| formula | case | functional | remark | result |
|---|---|---|---|---|
| V_O+H near the SiO2/Si0.75Ge0.25(110) interface, with the Si0.75Ge0.25 strained to Si | distance from interface 1 into the amorphous SiO2: 0.3 Å | HISS | one site in one model; not checked against measurements | E_pass (vs. H2 molecules, EF at Si0.75Ge0.25 midgap, exothermic if negative) 0.75 eV |
| t-phase HfO2 (space group P42/nmc) with 6.25 cation% Y and 6.25 cation% Nb | in-plane lattice fixed to the polar phase's (001) plane at 0% biaxial strain, most stable orientation of this phase, one Hf28Y2Nb2O64 special quasirandom structure | DFT-LDA | the same calculation in r2SCAN+rVV10 missed its lab check | energy above the polar Pca2_1 film 52.9 meV per formula unit |
| In-Zn-O in the amorphous phase (In:Zn at. ratio 1:5) | O atom (bonded to 1 In and 4 Zn; to 4 Zn without the defect; 3.46 Å from the defect) at interstitial H (charge +1; as a hydroxyl; nearest metals Zn at 2.3 Å, Zn at 2.3 Å, Zn at 2.6 Å, Zn at 2.6 Å and Zn at 2.7 Å) | LAK on r²SCAN geometries | such values missed their lab check; a learned potential made the glass; the sign means little, as η is near 1 | C_Q(¹⁷O) 0.97 MHz |
| V_Si near the interface of HfO2/SiO2 on Si(001) | Si side of interface 1 (upper Si(001) face adjoining SiO2), depth 7.2 Å, site with 4 Si neighbors | r2SCAN meta-GGA | one site in one model; a nearby site is lower; a lower state of another sort isn't counted; the defect moves or rebonds away from this site; the same calculation in HSE06 missed its lab check | spacing of the (q/q−1) and (q+1/q) charge transition levels, U_eff = ε(q/q−1) − ε(q+1/q), at q = 0 0.27 eV; spacing of the (q/q−1) and (q+1/q) charge transition levels, U_eff = ε(q/q−1) − ε(q+1/q), at q = -1 0.36 eV |
| gaseous SiMe3(OAc) | name: (acetato)trimethylsilane | G0W0@ωB97X-D3(BJ)//ωB97X-D3(BJ) | - | binding energy of occupied level 7 counted down from the HOMO, degenerate levels counted once 13.9 eV; binding energy of occupied level 8 counted down from the HOMO, degenerate levels counted once 14.2 eV; binding energy of occupied level 9 counted down from the HOMO, degenerate levels counted once 14.3 eV; binding energy of occupied level 10 counted down from the HOMO, degenerate levels counted once 14.6 eV; binding energy of occupied level 11 counted down from the HOMO, degenerate levels counted once 14.6 eV; binding energy of occupied level 12 counted down from the HOMO, degenerate levels counted once 15.2 eV |
| InAlP2 (P-4m2) with S on 1.56% of the P sites (3.4×10²⁰ cm⁻³) | ordered alloy, periodic array of neutral dopants, at the undoped r2SCAN lattice, no spin-orbit coupling | TASK on r²SCAN geometries | not checked against measurements; the band is ill-defined at some k-points; the sampled k-points may miss some valleys | Fermi level position above the CBM 0.036 eV |
| aqueous species Cu(NH3)5(H2O)³⁺ | octahedral triplet, two unpaired electrons | B3LYP-D4/C-PCM with no outer waters | - | O–H bond length of the H with the most positive partial charge 0.973 Å; E_ZPE 578.3 kJ mol⁻¹; Cu coordination number 6 |
| bare germanium (001) surface with a 2×1 reconstruction | band of the symmetric P-H stretch of PH2 bonded to Ge (one mode per cell) at the reacting site after the step PH3(g) → PH2* + H* (at the two atoms of one dimer (bare Ge and bare Ge)), A_cell = 2.6 nm² | rev-vdW-DF2 | the product may have lower forms | mean length of the bonds involved in the stretch 1.438 Å |